Calculated properties

compound & symmetry & functional & electronic permittivity & ionic permittivity & refractive index & birefringence & reflectance below the gap & electronic polarisability [Å³ per formula unit] \\
\hline
Ir1 O12 Y6 & R-3 & PBEsol+U & 6.20 & 13.9 & 2.49 & 0.019 & 0.182 & 38.1 \\